Computed values

Q: What does hybrid DFT (HSE06) give for C(O)–F(O) in baddeleyite (zirconium dioxide)?
A: The metastable (3+/2+) CTL above the VBM is 2.55 eV, the metastable (3+/2+) CTL below the CBM is 2.66 eV, the metastable (2+/1+) CTL above the VBM is 2.84 eV, the metastable (2+/1+) CTL below the CBM is 2.37 eV, the metastable (1+/0) CTL above the VBM is 3.01 eV and the metastable (1+/0) CTL below the CBM is 2.20 eV.

Q: What does DFT (r2SCAN) give for Ti₃Mn₂In(001) surface (P4/mmm) (outermost layer Ti, subsurface Mn and, on the other side, outermost layer In, subsurface Ti)?
A: The surface energy averaged over both terminations is 1.50 J/m2 and the average tensile surface stress (τ11 + τ22)/2 is 2.8 N/m.

Q: What does DFT (r2SCAN) give for Hf4C3O (Cmmm)?
A: The electronic density of states N(EF) with SO coupling is 0.20 per eV per atom and the spin-orbit-corrected cohesive energy E_coh is 7.76 eV/atom.

Q: What does r2SCAN+rVV10 give for the (101) surface of anti-Ruddlesden–Popper Ba4As2O (I4/mmm) (ending in BaO over Ba and, on the other side, ending in Ba over As)?
A: The surface energy averaged over both terminations is 0.56 J/m2 and the average tensile surface stress (τ11 + τ22)/2 is 0.5 N/m.